Computed values

formula & space group & case & method & result \\
\hline
orthorhombic AuO$_2$ & Fmmm & - & r2SCAN+rVV10 & distance from O to its farthest first-shell neighbor 1.958 Å \\
In3Cu5O4 & C2 & -1% biaxial strain in the (001) plane & r2SCAN & distance from O to its farthest first-shell neighbor 1.869 Å; strain along the (001) plane normal 2.109 % \\